First-principles data

LDA gives Ag2HgS3SeSn in No. 1 (remark: doubtful: it includes the strain energy of another functional's geometry) a ΔE vs. Cm order of -2.771 meV atom⁻¹. MACE-MPA-0 (machine-learned potential) gives Al2Fe9Ga in No. 12 (C2/m ordering) a bulk modulus of 171 GPa.